First-principles data

CaAl2Si2-type BaCd2As2 (space group P-3m1)
functional: PBE
average volume per atom: 28.3 Å³/atom

(100)-oriented ZrGa₃ surface (space group I4/mmm), 9.7 Å film
functional: PBEsol
average nearest-neighbor distance ⟨d_NN⟩: 2.729 angstrom
slab thickness d between the centres of the outermost atoms: 7.952 angstrom
shortest interatomic distance: 2.692 angstrom

WReO₆ (space group P4/mmm), vanadium at the rhenium position, 1 in 4
functional: PBEsol
cell length a: 3.776 angstrom
unit-cell parameter c: 7.555 angstrom
mean distance between the dopant and its 6 nearest neighbours: 1.883 angstrom
change in average atomic volume: -0.850 %

(100)-oriented monoclinic InGaO₃ surface, 12.7 Å film
functional: PBEsol
surface energy: 0.50 J/m²

AgAl (space group P-6m2)
functional: MS2
remark: doubtful: it includes the strain energy of another functional's geometry
formation energy: -0.08 eV per atom

(0001)-oriented alpha-Bi surface, 11.5 Å film
functional: LDA
work function φ: 4.50 eV
experimental value: Bi (R-3m): work function 4.22 eV (relatively uncertain, photoemission)

(0001)-oriented phenacite-type Ge₃N₄ surface, 6.2 Å film
functional: PBE+D3(BJ)
E_vac − E_CBM: 5.06 eV

TiCrC₂ (space group R-3m)
functional: PBEsol
DOS within ~0.4 eV of E_F: 0.558 states/eV per atom

CoAl₃ (space group P4/mmm), manganese at the cobalt position, 1 in 8
functional: LDA
remark: doubtful: it includes the strain energy of another functional's geometry
substitution energy: 1.24 eV

LiLaSb₂ (space group P4/nmm), yttrium at the lanthanum position, 1 in 8
functional: PBEsol
cell length a: 4.323 angstrom
unit-cell parameter c: 10.87 angstrom
mean distance between the dopant and its 12 nearest neighbours: 3.366 angstrom
change in average atomic volume: -1.048 %

CdHfO3 (space group R32), neutral O vacancy (2-fold site), 30-atom cell
functional: HSE06@PBE
calculated largest E_g near the Fermi energy: 1.808 eV
calculated HOMO-LUMO gap: 1.808 eV

zinc-blende BP (space group F-43m), (110) surface, 6.4 Å film
functional: revPBE
surface energy: 1.83 J/m²